DFT results

| compound | symmetry | functional | remark | result |
|---|---|---|---|---|
| orthorhombic Y<sub>5</sub>PdGa<sub>2</sub> | Pbam, no. 55 | r2SCAN | - | mean Bader basin volume (Y) 18.8 Å³; mean Bader basin volume (Pd) 37.7 Å³; mean Bader basin volume (Ga) 36.9 Å³ |
| MgV5O10 | P1 | r2SCAN+U | - | field gradient Vzz (Mg) 2.32 ×10²¹ V/m²; field gradient's asymmetry (Mg) 0.52; quadrupole coupling size (Mg) 11.1 MHz; highest NQR line (Mg) 3.19 MHz |
| tetragonal Tl<sub>2</sub>TcClF<sub>5</sub> | I4mm, no. 107 | r2SCAN | - | largest spin moment within a sphere 1.68 μB |
| Ag2AsOF5 | Imm2 | r2SCAN | - | energy above hull 66 meV/atom; cohesive energy 3.38 eV/atom; density 4.36 g/cm³ |
| LaTi2Ga4 | I4/mmm | r2SCAN | - | net magnetic moment 0.00 μB/atom |
| tetragonal Zr<sub>9</sub>Pt<sub>11</sub> | I4/m, no. 87 | r2SCAN | - | formation energy -1.10 eV/atom |
| orthorhombic MnMoN<sub>2</sub> | Pbcm, no. 57 | r2SCAN | - | calculated least direct gap slope with log volume 3.41 eV; log moment slope with log volume 0.46; hydrostatic bulk modulus 252 GPa |
| tetragonal PdCu<sub>2</sub>Zn<sub>4</sub> | I4/mmm, no. 139 | r2SCAN | elastically unstable | elastic constant (C11) 127 GPa; elastic constant (C12) 129 GPa; elastic constant (C13) 110 GPa; elastic constant (C33) 133 GPa; elastic constant (C44) 67.4 GPa; elastic constant (C66) 84.1 GPa |
| cubic Cu<sub>3</sub>FeS<sub>4</sub> | P-43m, no. 215 | r2SCAN | - | bulk modulus 44 GPa |
| orthorhombic Rb<sub>2</sub>NiPd<sub>2</sub>S<sub>4</sub> | Fmmm, no. 69 | r2SCAN shifted to the HSE06 gap | - | calculated onset above band gap 0.35 eV; onset of direct absorption at 10 per μm 2.69 eV; direct absorption at 589 nm 0.00 per μm; efficiency of an ideal solar cell 0.5 μm thick by direct absorption 12.9 % |
| rhombohedral Mn<sub>2</sub>RhN | R3m, no. 160 | r2SCAN | - | formation energy -0.45 eV/atom |
| Gd(TeO3)Br | Pnma | r2SCAN | - | Curie Weiss temperature -0.71 K |